Calculated properties

| Compound | Symmetry | Case | Method | Remark | net spin magnetisation per cell [μB] | Highest spin moment of any atom [μB] |
|---|---|---|---|---|---|---|
| ordered Sc0.75Al0.25N | C2/m, no. 12 | neutral missing Al atom (v_Al), cell size N_atoms = 32 | r²SCAN+D3(BJ) | doubtful: the moment doesn't fit the electron count, so bands are partly filled on this k-mesh | 1.608 | 0.212 |
| cristobalite-type BPO4 | I-4 | neutral B-on-P antisite, 30-atom cell | r²SCAN+rVV10 | - | 2 | 0.413 |
| YScGaN3 | P3m1, no. 156 | Ge-on-N substitution (Ge_N) (next to 3 Ga and 3 Sc), 1-in-12 replacement | DFT (LDA) | doubtful | 0.003 | 0.001 |
| ScGaAlInO6 | R3 | Cd substituting for Al, 1 in 4 | rVV10 | - | 1 | 0.109 |
| ordered LiTa0.5Nb0.5O3 | R3, no. 146 | Ti-on-Ta substitution (Ti_Ta), 1-in-4 replacement | DFT-PBEsol | - | 1 | 0.143 |
| AlB5N6 | R3 | neutral N vacancy (site 1 of 4), 48-atom cell | DFT-PBE | - | 1 | 0.570 |
| ordered Mg0.75Zn0.25O | R-3m, no. 166 | neutral missing Zn atom (v_Zn), cell size N_atoms = 32 | DFT-PBE | - | 2 | 0.223 |
| wurtzite MgTe | - | P-on-Te substitution (P_Te), 12.5% P doping, -0.75% biaxial strain in the (0001) plane | HSE03 | doubtful | 0.250 | 0.076 |
| YGaSe3 | P3m1, no. 156 | neutral missing Y atom (v_Y), cell size N_atoms = 35 | DFT (LDA) | doubtful: the moment doesn't fit the electron count, so bands are partly filled on this k-mesh | 1.922 | 0.261 |
| 4H-BaMnO3 | - | neutral missing Ba atom (v_Ba) (site 1 of 2), cell size N_atoms = 40 | DFT-PBEsol | not the ground state | 22 | 2.289 |
| ReO3-type WO3 | - | neutral interstitial H (H_i), cell size N_atoms = 32 | DFT-PBE | - | 0.996 | 0.264 |
| ZrSnS2Se2 | P3m1, no. 156 | Fe-on-Sn substitution (Fe_Sn) (next to 6 S), 1-in-6 replacement | rev-vdW-DF2 | doubtful: the moment doesn't fit the electron count, so bands are partly filled on this k-mesh | 1.565 | 1.488 |